Computed values

## monoclinic Ga₃AlCu₄Te₈ (C2)
SevenNet-0 (machine-learned potential) results
polycrystalline shear wave velocity: 1.689 km/s
Debye temperature ΘD from the average sound velocity: 186.1 K

## Sc2GaAl3N6 (P3m1), As substituting for N (site 5 of 6), 1 in 24
HSE06 hybrid DFT results
remark: doubtful: it includes the strain energy of another functional's geometry
substitutional energy: 6.18 eV

## monoclinic Ni₃PdCo (Cm)
DFT (PBEsol) results
density of states within about 0.4 eV of the Fermi energy: 1.353 states/eV per atom
spin polarisation in the vicinity of the Fermi level: -61.59 %
maximum local spin moment: 1.718 μ_B

## orthorhombic RhCo₇W (Imm2)
r2SCAN meta-GGA results
mass density: 11.06 g/cc
nearest-neighbor distance averaged over all atoms: 2.487 angstrom
cell parameter a: 3.592 angstrom
cell parameter along the b axis: 7.662 angstrom
unit-cell edge length c: 7.632 angstrom
average distance from Rh to its 12 nearest neighbors: 2.568 angstrom